compound; case; functional; remark; result
Al(N(CH3)3) adsorbed on W(110); -; r2SCAN+rVV10//rev-vdW-DF2; the same calculation in rev-vdW-DF2 missed its lab check; formation energy w.r.t. Al(s) + CH₄(g) + NH₃(g) + H₂(g) 0.50 eV
vacant O site near the interface of SiO₂ on both polar faces of GaN; 5.8 Å deep in a-SiO₂ on Ga-face GaN (0001), interface 1, 2 Si neighbours, Fermi level at the GaN valence-band maximum, chemical potential from the O₂ molecule; r²SCAN; "one site in one model; not converged with the cell's size; not checked against measurements"; defect formation energy in charge state +2 2.51 eV